r²SCAN+rVV10 predicts that HfCp(NMe2)3 adsorbed on Ru(0001), with a quarter layer of O in hcp hollows (2×2) (associative (non-dissociative) adsorption at 0.99 nm⁻²) has a shortest N-Ru bond length between adsorbate and surface of 2.23 angstrom, a shortest Hf-O bond length between adsorbate and surface of 2.16 angstrom, a shortest H-Ru bond length between adsorbate and surface of 1.93 angstrom, a maximum change in Hf–N bond length upon adsorption of 0.320 angstrom, a maximum change in Hf–C bond length upon adsorption of 0.060 angstrom and a maximum change in C–H bond length upon adsorption of 0.060 angstrom.